{"compound": "C1 N3 Nb3 Ta1", "space_group": "#99", "system": "W atom occupying a Ta lattice site (W_{Ta}), substitution level 1/4", "method": "LDA", "substitution energy E_sub [eV]": 2.0}
{"compound": "Cd1 Pb1 Se1 Te1", "space_group": "#160", "system": "P atom occupying a Te lattice site (P_{Te}), +3% biaxial strain in the (0001) plane (indexed on the ordered cell), 1 in 7", "method": "PBEsol", "substitution energy E_sub [eV]": 1.3}
{"compound": "Ga2 In1 P3", "space_group": "#156", "system": "Cd atom occupying a Ga lattice site (Cd_{Ga}) (site 1 of 2), substitution level 1/8", "method": "SevenNet-0+D3(BJ) (machine-learned potential)", "substitution energy E_sub [eV]": 1.0}
{"compound": "InF3", "space_group": "R-3c", "system": "Ga substituting for In, 1 in 8", "method": "PBE", "substitution energy E_sub [eV]": -0.2}
{"compound": "ZnMn2Se4", "space_group": "I41/amd", "system": "Cu substituting for Zn, 1 in 4", "method": "SCAN", "remark": "doubtful: it includes the strain energy of another functional's geometry", "substitution energy E_sub [eV]": 0.7}
{"compound": "Al4PSb3", "space_group": "Pmm2", "system": "Ge substituting for P, under +2% of biaxial strain in the (001) plane, 1 in 4", "method": "MACE-MPA-0 (machine-learned potential)", "substitution energy E_sub [eV]": 1.2}
{"compound": "α-calcium fluoride", "system": "Cl atom occupying a F lattice site (Cl_{F}), substitution level 1/16", "method": "optB88-vdW", "remark": "doubtful: it includes the strain energy of another functional's geometry", "substitution energy E_sub [eV]": 3.6}
{"compound": "CuAu-ordered GaAlAs2", "system": "Ge atom occupying an As lattice site (Ge_{As}), substitution level 1/16", "method": "MACE-MPA-0 (machine-learned potential)", "substitution energy E_sub [eV]": 1.2}
{"compound": "Cu1 Li2 P1", "space_group": "#194", "system": "Mg atom occupying a Li lattice site (Mg_{Li}), substitution level 1/16", "method": "PBEsol", "remark": "doubtful: it includes the strain energy of another functional's geometry", "substitution energy E_sub [eV]": 0.8}
{"compound": "Bi1 I2 Sb1 Se2", "space_group": "#31", "system": "P atom occupying a Se lattice site (P_{Se}) (next to 1 Bi and 2 Sb), substitution level 1/8", "method": "PBE+D3", "remark": "doubtful: it includes the strain energy of another functional's geometry", "substitution energy E_sub [eV]": 1.7}
{"compound": "Co2 Zr1", "space_group": "#227", "system": "Sc atom occupying a Zr lattice site (Sc_{Zr}), substitution level 1/8", "method": "PET-OMAD-S (machine-learned potential)", "substitution energy E_sub [eV]": -0.1}
{"compound": "Hf1 N2 Ti1", "space_group": "#123", "system": "C atom occupying a N lattice site (C_{N}) (next to 4 Hf and 2 Ti), substitution level 1/16", "method": "SevenNet-l3i5 (machine-learned potential)", "substitution energy E_sub [eV]": 1.6}
{"compound": "Ge3 Si2 Sn1", "space_group": "#156", "system": "Al atom occupying a Si lattice site (Al_{Si}) (site 2 of 2), substitution level 1/8", "method": "LDA", "substitution energy E_sub [eV]": 0.0}
{"compound": "cesium peroxide", "space_group": "#71", "system": "N atom occupying an O lattice site (N_{O}), substitution level 1/16", "method": "r2SCAN", "substitution energy E_sub [eV]": 2.8}
{"compound": "Hg2 S2 Te3 Zn3", "space_group": "#8", "system": "Al atom occupying a Zn lattice site (Al_{Zn}) (site 1 of 3), substitution level 1/9", "method": "MACE-MPA-0 (machine-learned potential)", "substitution energy E_sub [eV]": 0.3}
{"compound": "In1 N2 Sc1", "space_group": "#166", "system": "Pb atom occupying a Sc lattice site (Pb_{Sc}), substitution level 1/7", "method": "PET-OMat-S (machine-learned potential)", "substitution energy E_sub [eV]": 6.5}
{"compound": "zinc-blende AlP", "space_group": "F-43m", "system": "S substituting for P, 1 in 27", "method": "PBE", "substitution energy E_sub [eV]": 0.3}
{"compound": "Cu4 Ga3 In1 O8", "space_group": "#10", "system": "Al atom occupying a Ga lattice site (Al_{Ga}) (site 1 of 3), substitution level 1/6", "method": "r2SCAN", "substitution energy E_sub [eV]": -2.8}
{"compound": "La1 N3 Y2", "space_group": "#164", "system": "C atom occupying a N lattice site (C_{N}) (next to 3 La and 3 Y), substitution level 1/12", "method": "SevenNet-l3i5 (machine-learned potential)", "substitution energy E_sub [eV]": 3.4}
{"compound": "tetragonal lanthanum oxychloride", "space_group": "#129", "system": "S atom occupying a Cl lattice site (S_{Cl}), substitution level 1/8", "method": "SevenNet-0+D3(BJ) (machine-learned potential)", "substitution energy E_sub [eV]": 2.7}
{"compound": "Hf2ZrTiN4", "space_group": "I4/mmm", "system": "C substituting for N (next to 2 Hf, 2 Ti and 2 Zr), 1 in 16", "method": "PBE", "remark": "doubtful: it includes the strain energy of another functional's geometry", "substitution energy E_sub [eV]": 1.3}
{"compound": "edgarbaileyite (Hg6Si2O7)", "system": "Pb atom occupying a Hg lattice site (Pb_{Hg}) (site 2 of 2), substitution level 1/12", "method": "PET-OMat-S (machine-learned potential)", "substitution energy E_sub [eV]": -0.2}
{"compound": "wurtzite magnesium telluride", "space_group": "#186", "system": "Br atom occupying a Te lattice site (Br_{Te}), biaxial ε∥ = -0.5% on (0001), doping level 1/18", "method": "SevenNet-l3i5 (machine-learned potential)", "substitution energy E_sub [eV]": -0.4}
{"compound": "Cu2InGaS4", "space_group": "I-4", "system": "Pb substituting for Cu (site 1 of 2), 1 in 8", "method": "PBE", "substitution energy E_sub [eV]": 1.8}
{"compound": "Co1 Ni1 Si4", "space_group": "#166", "system": "Ge atom occupying a Si lattice site (Ge_{Si}) (10-fold site), substitution level 1/16", "method": "PBEsol", "substitution energy E_sub [eV]": 0.7}
{"compound": "molybdenum phosphide", "space_group": "#156", "system": "S atom occupying a P lattice site (S_{P}), substitution level 1/18", "method": "MACE-MPA-0 (machine-learned potential)", "substitution energy E_sub [eV]": 0.5}
{"compound": "ilmenite magnesium metastannate", "system": "Sb atom occupying a Mg lattice site (Sb_{Mg}), substitution level 1/8", "method": "r2SCAN", "substitution energy E_sub [eV]": 7.0}
{"compound": "WO3", "space_group": "Pmmn", "system": "Nb substituting for W, under -1% of biaxial strain in the (100) plane, 1 in 8", "method": "LDA", "remark": "doubtful: it includes the strain energy of another functional's geometry", "substitution energy E_sub [eV]": 0.7}
{"compound": "Al8 Mo3", "space_group": "#12", "system": "Ge atom occupying an Al lattice site (Ge_{Al}) (site 1 of 4), substitution level 1/24", "method": "r2SCAN", "substitution energy E_sub [eV]": 0.9}
{"compound": "Cd6 S1 Se3 Te2", "space_group": "#156", "system": "Br atom occupying a Te lattice site (Br_{Te}) (site 2 of 2), substitution level 1/6", "method": "SevenNet-l3i5 (machine-learned potential)", "substitution energy E_sub [eV]": -0.6}
{"compound": "Al4 As3 Ga4 Sb5", "space_group": "#1", "system": "Hg atom occupying a Ga lattice site (Hg_{Ga}) (site 1 of 4), substitution level 1/8", "method": "revPBE+D3", "remark": "doubtful: it includes the strain energy of another functional's geometry", "substitution energy E_sub [eV]": 0.8}
{"compound": "SbPO4", "space_group": "P21/m", "system": "Sn substituting for P, 1 in 4", "method": "r2SCAN+D3(BJ)", "remark": "doubtful: it includes the strain energy of another functional's geometry", "substitution energy E_sub [eV]": 5.2}